Computed values

formula; functional; remark; result
perovskite Ti₃AlC(100)/fcc Al(100) junction; r2SCAN+rVV10; -; "work of separation per unit area 2.59 J m⁻²; minimum atom–atom distance between film and substrate 2.61 Å; contact potential difference V_CPD -0.705 eV"
orthorhombic GeSe(100)/hexagonal CaP(101̄0) junction, lattice match 2; r2SCAN+rVV10; -; "work of separation per unit area 1.04 J m⁻²; minimum atom–atom distance between film and substrate 2.40 Å; potential step due to the interface dipole 0.896 eV"
cubic TaN(100)/cubic InSb(100) junction; r2SCAN+rVV10; this method failed a lab check: work of separation; work of separation per unit area 1.11 J m⁻²
4H-CdBr₂(0001) [4H polytype]/monoclinic La₂Si₂O₇(001) junction; r2SCAN+rVV10; -; "work of separation per unit area 0.212 J m⁻²; minimum atom–atom distance between film and substrate 3.02 Å; potential step due to the interface dipole -1.38 eV"
Pnma TiSi(001) on Fm-3m Co(111), fit 3; r2SCAN+rVV10; -; "work of separation per unit area 3.50 J m⁻²; minimum atom–atom distance between film and substrate 2.25 Å; contact potential difference V_CPD -1.21 eV"
film of Al(111) on fluorite-type CaF₂(111); r2SCAN+rVV10; this method failed a lab check: a work of adhesion's change between two substrates; "interface separation energy 0.350 J m⁻²; interfacial work of adhesion (bounded above by 2γ of the metal) 0.355 J m⁻²; contact angle 131 °"
rhombohedral NaNO₃(101̄4)/tetragonal CuGaS₂(110) junction; r2SCAN+rVV10; -; "work of separation per unit area 0.469 J m⁻²; minimum atom–atom distance between film and substrate 2.09 Å; potential step due to the interface dipole -0.935 eV"
monoclinic Bi₂In₄S₉(001)/pyrochlore La₂Zr₂O₇(110) junction; r2SCAN+rVV10; -; "work of separation per unit area 0.888 J m⁻²; minimum atom–atom distance between film and substrate 2.11 Å; potential step due to the interface dipole 1.51 eV"
cubic BaO(100)/orthorhombic Ca₂SnO₄(010) junction; r2SCAN+rVV10; -; "work of separation per unit area 1.25 J m⁻²; minimum atom–atom distance between film and substrate 2.05 Å; potential step due to the interface dipole -2.48 eV"
film of Ru(0001) on rock salt-type MgO(001); r2SCAN+rVV10; this method failed a lab check: a work of adhesion's change between two substrates; "interface separation energy 0.850 J m⁻²; interfacial work of adhesion (bounded above by 2γ of the metal) 0.852 J m⁻²; contact angle 137 °"
fcc Au(111)/α-ThSiO₄(110) junction; r2SCAN+rVV10; this method failed a lab check: work of separation; work of separation per unit area 0.652 J m⁻²
cubic LiCl(100)/cubic Si(100) junction; r2SCAN+rVV10; -; "work of separation per unit area 0.299 J m⁻²; minimum atom–atom distance between film and substrate 2.32 Å; potential step due to the interface dipole -1.14 eV"